Simulation summary

When a single C adatom on 1L h-BN is calculated with transition-state theory on PBEsol with r²SCAN+rVV10's prefactor (remark: the same calculation in r2SCAN+rVV10 missed its lab check on barriers; the adatom is metastable, as it's lower once it enters or rearranges the surface; assumes that the spin changes freely along the path), the jump rate per path along the easiest diffusion direction at 25 °C is 91000 s⁻¹, the jump rate per path along the easiest diffusion direction at 100 °C is 3.2e+06 s⁻¹, the jump rate per path along the easiest diffusion direction at 250 °C is 1.7e+08 s⁻¹ and the jump rate per path along the easiest diffusion direction at 400 °C is 1.6e+09 s⁻¹.
We ran r²SCAN on F_O in amorphous In-Ga-Zn-O (In:Ga:Zn = 1:4:1) (at an O site originally bonded to Ga at 1.82 Å, Ga at 1.83 Å, Zn at 2.02 Å) (remark: a learned potential made the glass; not checked against measurements; one site in one model; one of its charges may have a lower form; the ion has left its site, so it's more like an interstitial near a neutral vacancy; it settled at another place or with other bonds; includes a lasting rearrangement of the glass) and found that its (+/-) charge transition level below the CBM is -0.70 eV.
We ran r²SCAN on a Zn atom (bonded to 4 O; 3.50 Å from the defect) at an O vacancy holding one H (charge +1; as H on metal; the missing O was bonded to 2 In and 2 Zn; nearest metals Zn at 1.7 Å, In at 2.2 Å, In at 2.5 Å, Zn at 2.7 Å and Ga at 3.2 Å) in amorphous indium gallium zinc oxide with an atomic ratio of In:Ga:Zn = 1:1:2 (remark: such values missed their lab check; a learned potential made the glass) and found that its ⁶⁷Zn quadrupolar coupling constant C_Q is -25.5 MHz and its EFG asymmetry parameter η is 0.31.
When the reaction SiCl$_{2}$OCH$_{3}$* → SiClOCH$_{3}$* + Cl* on Si-terminated ZrSi$_{2}$(021) (axes c < a < b) is calculated with r²SCAN+rVV10//rev-vdW-DF2 (remark: not checked against measurements), the ΔE$_{rxn}$ (species adsorbed separately) is -0.33 eV.
When ferroelectric orthorhombic (Pca2_1) Hf$_{0.5}$Zr$_{0.5}$O$_{2}$(111) sandwiched between short-circuited Rh(111) electrodes (6 cation planes thick, ordered alloy, fcc Rh strained to fit the film, abrupt single-domain model, polarization counted from cubic fluorite, with 1/2 O removed and 1/2 N added for each outermost cation at its top interface, polarized away from the top interface) is calculated with r²SCAN+rVV10 (remark: not checked against measurements; includes any change in the interface's reconstruction), the energy change from the stoichiometric interface (relative to O2 and N2 at 0 K, uncorrected) is 2.49 eV per O replaced.
When one Ne atom in amorphous Al2SiO5 is calculated with r²SCAN+rVV10 (remark: not checked against measurements; a learned potential made the glass; in some cells counted from a lower form of the glass), the median lowest-site insertion energy E$_{ins}$ (5 cells, free-gas reference, negative = bound) is -0.06 eV and the dissolution energy at the most favorable site including zero-point energy (referenced to the free gas, negative for binding, median across 5 cells) is -0.04 eV.
We ran HSE06 on the aluminum-fluorine pair (Al$_{\mathrm{Hf}}$–F$_{\mathrm{O}}$) in orthorhombic Hf1 O2 (No. 29) (charge +1, spin 1/2, on the O site with 3 Hf at a mean 2.10 Å, about C1 symmetry, nucleus: Hf with 7 O at 2.01 to 2.55 Å, 2.55 Å from the atom with the most spin) (remark: a lower, rearranged state exists; the electron may be partly the host's own) and found that its local spin population from Voronoi analysis is -0.001 electrons and its d-orbital spin population in the atom's PAW sphere is -0.003 electrons.
When the ligand transfer F* + AlCl(CH3)2 → Cl* + AlF(CH3)2, which hands Cl to a top Al atom (originally bonded to 5 F) on surface site with coordination number 5 on α-AlF$_{3}$(01$\bar{1}$2) (1.92 nm² cell) is calculated with rev-vdW-DF2//r²SCAN+rVV10 (remark: not checked against measurements; the ligand ends on another atom), the energy of reaction between the separated reactants and the separated products is 0.11 eV.
We ran PBEsol on r²SCAN+rVV10 geometries on a slab model of the orthorhombic Pca21 HfO$_{2}$ (111) surface (free-standing, 6 cation layers) (polar axis c, with 1 × (OH⁻ added on the positive face and H⁺ added on the negative face), doped with 2 Al for Hf and 1 O vacancy per 45 Å² cell, dopants in the outermost cation layer at the polarization's positive face) (remark: not checked against measurements; includes a lasting rearrangement of the host; sensitive to the arrangement of H) and found that its doping-induced change in the vacuum level difference (positive polar surface minus negative polar surface) is 0.24 eV.
When Ga vacancy near the pseudomorphic In$_{0.5}$Ga$_{0.5}$As/InP(001) interface (2.3 Å into the In0.5Ga0.5As from interface 1, at a site bonded to 4 As) is calculated with HSE06 (remark: one site in one model; one charge is only metastable; this method missed its lab check), the vertical CTL from q = -2 to q = -3 with respect to the In$_{0.5}$Ga$_{0.5}$As VBM is 0.70 eV, the relaxation energy after the vertical transition from charge -2 to -3 is 0.14 eV, the vertical CTL from q = -3 to q = -2 with respect to the In$_{0.5}$Ga$_{0.5}$As VBM is 0.45 eV, the relaxation energy after the vertical transition from charge -3 to -2 is 0.11 eV and the total mass-weighted displacement, -2/-3 is 2.5 amu^½ Å.
When silicon-site rhenium (Re$_{\mathrm{Si}}$) in orthorhombic Ir1 Si1 (No. 62) (rich limits set by the pure elements or spontaneous vacancies, ignoring other compounds) is calculated with r²SCAN (remark: not checked against measurements), the solution energy of Re under Ir-rich conditions, relative to bulk Re is 1.69 eV and the solution energy of Re under Si-rich conditions, relative to bulk Re is 3.15 eV.
We ran LAK ΔSCF on r²SCAN geometries on a Ga atom (with a share of the trapped electrons; neighbours O at 1.85, 1.87 and 1.96 Å; nearest metal In at 2.70 Å; 1.87 Å from the defect) at an O vacancy holding one H (charge -1; as H on metal; the missing O was bonded to 3 In and 1 Ga; nearest metals In at 1.8 Å, Ga at 1.9 Å, In at 2.4 Å, In at 2.8 Å and In at 3.4 Å) in amorphous In-Ga-Zn oxide (In:Ga:Zn = 10:1:1) (remark: not checked against measurements; a learned potential made the glass; it may ionize in a larger cell; metals trap two of the electrons, and in HSE06 such forms are almost never as stable as charge +1; without the cell's charged background, about 0.2 eV higher per unit of positive charge) and found that its ΔE$_{B}$(Ga 2p) with respect to the pristine-film Ga average is -0.58 eV.